1. a-In-Ga-O (cation ratio In:Ga = 1:5), Ga atom (bonded to 5 O; 2.99 Å from the defect) at interstitial H (charge -1; as H on metal; nearest metals Ga at 1.6 Å, In at 2.1 Å, Ga at 3.0 Å, Ga at 3.0 Å and Ga at 3.3 Å): LAK on r2SCAN geometries (remark: such values missed their lab check; a learned potential made the glass; usually not the lowest form at this charge) ⁷¹Ga QCC (C_Q) 12.2 MHz
2. zinc-blende ZnS (F-43m), S on Zn's site, charge 0, atom: S with 3 Zn at 2.25 Å, 3.2 Å from the defect: r²SCAN ground-state partial charge on sulfur from Bader analysis -0.92 e, defect-induced change in the Bader charge on sulfur 0.02 e